Computed values

* V₉CrO₁₅F₅ [#38]: PBE+U maximum site-projected spin moment 3.020 μ_B